{"compound": "wurtzite aluminum nitride", "space_group": "#186", "system": "S_N–Li_Al center, charge 0, spin 1/2, about Cs symmetry, nucleus: Al with 4 N at 1.89 to 1.90 Å, 1.89 Å from the atom with the most spin", "method": "DFT-HSE06", "remark": "the isotropic part lacks core polarization", "isotropic component of the aluminum-27 hyperfine interaction [MHz]": -25.8, "²⁷Al anisotropic hyperfine constant b (A∥ = a + 2b) [MHz]": 0.69}